1. double perovskite Sr2MgUO6: Boltzmann equation in r²SCAN wave-like tunneling fraction of the lattice thermal conductivity at 300 K from the Boltzmann transport equation with r2SCAN 13 %, directionally averaged lattice thermal conductivity κL at 300 K from the r2SCAN phonon BTE 3.39 W m⁻¹ K⁻¹
2. KGaSi in P63/mmc: r²SCAN E_form -0.2 eV atom⁻¹
3. MoMnRh2 in P4/mmm: r²SCAN highest magnetic moment on any atom 3.90 Bohr magnetons, magnetization 0.00 T, absolute value of the spin polarization at EF 0.0 %, lowest energy among non-FM spin configurations, referenced to FM -158 meV per magnetic atom
4. NbO2 in P21/c: r²SCAN magnetization M 0.0 μ_B/atom
5. Hg2ZrCl5 in I4/m: r²SCAN+D4 computed energy gap 0.0 eV
6. Tl2BaSe2 in P-3m1: r²SCAN+rVV10, averaged at 300 K average effective mass of holes 0.46 m0
7. Mo6ReRh in Pm-3: r²SCAN cell volume per atom 15 Å³ per atom
8. CaSi(BO3)2 in R-3: HSE06 computed direct band gap 8.02 eV, theoretical density 3.27 g/cm³, decomposition energy ΔEd (compound minus competing phases) 82 meV per atom
9. Cs3AuTe2 in C2/c: r²SCAN+rVV10 decomposition energy ΔEd (compound minus competing phases) 8 meV per atom
10. Ti2O3(C2O4) in C2/m, gap: HSE06, wavelength: 589, thickness: 500: r²SCAN+rVV10 with independent particles and HSE06's gap, at long wavelengths index of refraction n(λ → ∞) at the independent-particle level 2.01, zero-frequency birefringence at the independent-particle level 0.238
11. AgNO3·H2O in C2: r²SCAN+rVV10 theoretical density 3.68 g/cm³, decomposition energy ΔEd (compound minus competing phases) 16 meV per atom, energy of cohesion 3.60 eV atom⁻¹
12. ThCr2Si2-type LaCo2Si2: r²SCAN E_form -0.7 eV atom⁻¹
13. Sr2ZnMoN4 in I-4: PBE computed direct band gap 2.29 eV
14. AsOBr in P21: r²SCAN+D4 cell volume per atom 24 Å³ per atom
15. Hf2NbHS6 in P63/mmc: HSE06 computed energy gap 1.5 eV
16. Be4SbI5 in Pmm2: an independent-particle absorption spectrum (r²SCAN+rVV10, shifted to HSE06's gap) Δn(589 nm) 0.031, refractive index at 589 nm 2.40, computed offset of the absorption edge above Eg 1.41 eV
17. Nb7Ru in Im-3m: PBE E_form -0.1 eV atom⁻¹
18. SrGa2Te4 in I422, element: Sr: r²SCAN, harmonic lowest zone-center optical phonon frequency (r2SCAN, negative if imaginary) 42 cm^-1, frequency of the top phonon branch at Γ at the r2SCAN level, ignoring LO-TO splitting 234 cm^-1, softest cell-doubling zone-boundary phonon in r2SCAN (imaginary frequencies given as negative) 33 cm^-1, maximum phonon frequency (r2SCAN) 237 cm^-1, average phonon frequency (r2SCAN) 113 cm^-1, ω_upper/ω_lower of the lowest phonon gap (r2SCAN, 1 if none) 1.19
19. CsAgCl2 in R-3m: HSE06 computed direct band gap 4.13 eV
20. Nd2ThN3 in Immm: r²SCAN+rVV10 (remark: 4f moments left out) magnetization M 0.0 μ_B/atom
21. Li2BaSnS4 in I-42m: r²SCAN, averaged at 300 K average effective mass of holes 1.09 m0
22. Al2VO4(PO4) in Amm2: r²SCAN cell volume per atom 10 Å³ per atom
23. LiBiS2 in Fd-3m: r²SCAN theoretical density 5.38 g/cm³, decomposition energy ΔEd (compound minus competing phases) -4 meV per atom, energy of cohesion 3.29 eV atom⁻¹
24. NaLi(NO3)2 in P21/c: r²SCAN magnetization M 0.0 μ_B/atom